Simulation summary

Q: What does PET-OMat-S (machine-learned potential) give for FeCoPtNi (space group #47)?
A: The ΔHf is -0.2 eV/atom.

As measured, MgSe (zinc blende, F-43m) has a band gap of 4.05 eV (300 K).
Q: What does HSE06@PBE give for rock-salt MgSe (space group Fm-3m)?
A: The computed minimum direct band gap is 3.545 eV.

Task: estimate the PBEsol result for Ag5CuSn2 (space group #25) (under uniaxial strain of +1.5% in the [100] direction).
Answer: distance from Ag to its farthest first-shell neighbor 2.989 Å and ⟨ε⊥⟩ -0.476 %

Q: What does r2SCAN give for K3Bi (space group Fm-3m) (at 2 GPa) (remark: doubtful)?
A: The mh* (harmonic average over directions) is 0.509 m_e.

Q: What does PBEsol give for K2CoTiO4 (space group #25) (under an applied pressure of 8 GPa) (remark: doubtful)?
A: The density of states within about 0.2 eV of the Fermi energy is 0.161 states/eV per atom, the DOS spin polarization near EF is -0.47 % and the largest single-site spin moment (m_max) is 0.249 μ_B.

Q: What does LDA give for Ge2SbGaTe5 (space group #156) (+0.5% equibiaxial strain in (0001)) (remark: doubtful)?
A: The density of states within about 0.2 eV of the Fermi energy is 0.251 states/eV per atom.

Task: estimate the PET-OMat-S (machine-learned potential) result for Ti3Cu3Ga2B (space group Amm2).
Answer: softest optical mode frequency at q = 0 (negative if unstable) 54.52 cm^-1

Q: What does SevenNet-0 (machine-learned potential) give for Sr2TiRuO6 (space group I4/m) (+1.5% uniaxial strain along [001])?
A: The volume is 12 Å³/atom.